DFT results

1. zircon-type gadolinium orthoarsenate, applied [110]–[001] shear of +2.25%: DFT-PBEsol mean distance to the nearest neighbour 1.801 Å, shortest distance from Gd to its first shell of neighbours 2.317 Å, longest distance from Gd to its first shell of neighbours 2.443 Å
2. V2Al5Zn in #65: DFT-r2SCAN volume 14.4 Å³/atom
3. I-copper tungsten sulfide in #121: optB88-vdW formation energy -0.58 eV/atom
4. PtTiCuAl in #131: DFT-PBEsol magnetic moment 0.16 μB/atom